DFT results

Q: What does LAK on r²SCAN geometries give for an O atom (of a hydroxyl; neighbours Ga at 2.02 Å (which has 5 O), Zn at 2.02 Å (5 O), Ga at 2.08 Å (5 O); H at 0.970 Å; 0.97 Å from the defect) at interstitial H (charge +1; as a hydroxyl; nearest metals Ga at 2.4 Å, Ga at 2.7 Å, Zn at 2.7 Å, Ga at 2.8 Å and Ga at 3.2 Å) in InGaZnO₄ with an amorphous structure (remark: such values missed their lab check; a learned potential made the glass; includes a lasting rearrangement of the glass)?
A: The quadrupole coupling C_Q of ¹⁷O is -6.57 MHz and the field-gradient asymmetry η is 0.08.

Task: estimate the transition-state theory on HSE06-D3(BJ)//r²SCAN+rVV10 result for the reaction O-[C4H12NSi]* + Hf(NMe2)4 → O-Hf(NMe2)3* + [C4H12NSi]NMe2 (Hf(NMe2)4 = tetrakis(dimethylamido)hafnium) at a full inhibitor layer of bis(dimethylamino)dimethylsilane (bound by SiMe2(NMe2)2 + H* → SiC4H12N* + C2H7N; 0.7 per nm²) on methylated a-SiO₂ (SiOCH model) with 2.8 Si-CH₃ and 1.4 OH per nm² (10 Pa gas pressure, 1.45 nm² cell) (remark: not checked against measurements; one patch of a glass that a learned potential made; the slab may have a lower form; with estimated vibrations).
Answer: log10 of the rate constant of the reaction from the adsorbed state in s⁻¹ (250 °C) -12.8